formula	symmetry	theory	result
CdBe$_{4}$Te$_{5}$	I$\bar{4}$m2	r2SCAN+rVV10	theoretical density 5.31 g cm⁻³; energy above the lowest-energy combination of other phases 34 meV atom⁻¹; atomization energy per atom 3.38 eV/atom
Zn$_{20}$BeS$_{20}$	P1	r2SCANh	theoretical density 4.05 g cm⁻³; energy above the lowest-energy combination of other phases 50 meV atom⁻¹